We ran r2SCAN meta-GGA on a Ga vacancy near the interface of Al2O3 on In0.5Ga0.5As(110) (9.1 Å into the In0.5Ga0.5As from interface 2, the lower (110) face of In0.5Ga0.5As against Al2O3, at a site bonded to 4 As) (remark: one site in one model; one charge is only metastable; the defect moves or rebonds away from this site; the same calculation in HSE06 missed its lab check) and found that its trap energy ET − EV for the +3/+2 transition, with respect to the In0.5Ga0.5As valence band is -0.18 eV, its trap energy ET − EV for the +3/+1 transition, with respect to the In0.5Ga0.5As valence band is -0.41 eV, its trap energy ET − EV for the +2/+1 transition, with respect to the In0.5Ga0.5As valence band is -0.65 eV, its trap energy ET − EV for the +1/0 transition, with respect to the In0.5Ga0.5As valence band is 0.56 eV, its trap energy ET − EV for the +1/-3 transition, with respect to the In0.5Ga0.5As valence band is 0.29 eV and its trap energy ET − EV for the 0/-1 transition, with respect to the In0.5Ga0.5As valence band is 0.22 eV.